r²SCAN run on Li₅Hf₁₃N₁₆ [P2/m] finished: modulus of rigidity = 156 GPa, modulus of elasticity in tension = 376 GPa
r2SCAN+rVV10 run on RhZnSb [Fm3̄m] finished: modulus of rigidity = 39 GPa, modulus of elasticity in tension = 103 GPa
r²SCAN run on La2Ni2S [R-3m] finished: modulus of rigidity = 26 GPa, modulus of elasticity in tension = 71 GPa
r2SCAN+rVV10 run on 2H-GaS finished: modulus of rigidity = 23 GPa, modulus of elasticity in tension = 56 GPa
r2SCAN+rVV10 run on B2 RuSi finished: modulus of rigidity = 126 GPa, modulus of elasticity in tension = 331 GPa
r²SCAN run on Sr₅CuIn₂ [Ima2] finished: modulus of rigidity = 12 GPa, modulus of elasticity in tension = 31 GPa
r²SCAN run on CaZr₄O₉ [C2/m] finished: modulus of rigidity = 58 GPa, modulus of elasticity in tension = 156 GPa
r²SCAN run on Rh [Fm3̄m] finished: modulus of rigidity = 163 GPa, modulus of elasticity in tension = 411 GPa [measured: shear modulus 150 GPa (298 K), Young's modulus 386.4 GPa (298 K)]
r²SCAN run on Ta5Ag [Cmmm] finished: modulus of rigidity = 77 GPa, modulus of elasticity in tension = 205 GPa
r²SCAN run on Sr₃Sc₄O₉ [R3] finished: modulus of rigidity = 66 GPa, modulus of elasticity in tension = 171 GPa
r²SCAN run on Heusler ScAu₂Al finished: modulus of rigidity = 22.4 GPa, modulus of elasticity in tension = 63.5 GPa
r²SCAN run on GdCrO₄ [I4₁/amd] finished: modulus of rigidity = 46 GPa, modulus of elasticity in tension = 124 GPa
r²SCAN run on RhGeP [Pmn2₁] finished: modulus of rigidity = 94 GPa, modulus of elasticity in tension = 236 GPa
r2SCAN+rVV10 run on GePSe [Pnna] finished: modulus of rigidity = 18 GPa, modulus of elasticity in tension = 43 GPa
r²SCAN run on CeOsSi [P4/nmm] finished: modulus of rigidity = 46 GPa, modulus of elasticity in tension = 118 GPa
r²SCAN run on MgCr₄Pd₅Pt₂ [P4/mmm] finished: modulus of rigidity = 76 GPa, modulus of elasticity in tension = 196 GPa
r²SCAN run on Sn₂(AsO₄)(PO₄)(OH)₂·2H₂O [P1] finished: modulus of rigidity = 26 GPa, modulus of elasticity in tension = 66 GPa
r²SCAN run on Sr23O22(O2)2 [P4/mmm] finished: modulus of rigidity = 51 GPa, modulus of elasticity in tension = 128 GPa
r²SCAN run on BaAl2C2 [P-3m1] finished: modulus of rigidity = 91 GPa, modulus of elasticity in tension = 215 GPa
r²SCAN run on LuIn₃O₆ [R3] finished: modulus of rigidity = 67 GPa, modulus of elasticity in tension = 179 GPa
r2SCAN+rVV10 run on SrCu2GeSe4 [Ama2] finished: modulus of rigidity = 26 GPa, modulus of elasticity in tension = 67 GPa
r²SCAN run on YMnFeO₄ [P2/m] finished: modulus of rigidity = 55 GPa, modulus of elasticity in tension = 147 GPa
r²SCAN run on Ti₃Ta₃C₅ [Cm] finished: modulus of rigidity = 167 GPa, modulus of elasticity in tension = 407 GPa
r²SCAN run on Ba3Al12S20 [P21] finished: modulus of rigidity = 20 GPa, modulus of elasticity in tension = 51 GPa
r²SCAN run on Fe₅Co₃ [Im3̄m] finished: modulus of rigidity = 121 GPa, modulus of elasticity in tension = 304 GPa
r²SCAN run on Li₃AlO₂ [P3̄m1] finished: modulus of rigidity = 29 GPa, modulus of elasticity in tension = 75.6 GPa
r2SCAN+rVV10 run on Tl₂WO₄ [C2] finished: modulus of rigidity = 12 GPa, modulus of elasticity in tension = 31 GPa
r2SCAN+rVV10 run on Sb₂(PO₄)₂(P₂O₇) [P3̄] finished: modulus of rigidity = 50 GPa, modulus of elasticity in tension = 115 GPa
GGA-PBEsol run on Th₂CH₂ [P3̄m1] finished: modulus of rigidity = 52 GPa, modulus of elasticity in tension = 136 GPa
r²SCAN run on YbBe₂N₂ [I4/mcm] finished: modulus of rigidity = 66 GPa, modulus of elasticity in tension = 170 GPa
r²SCAN run on MnCo [P4mm] finished: modulus of rigidity = 88 GPa, modulus of elasticity in tension = 217 GPa
GGA-PBEsol run on Al7Zr18N12 [Pmma] finished: modulus of rigidity = 120 GPa, modulus of elasticity in tension = 295 GPa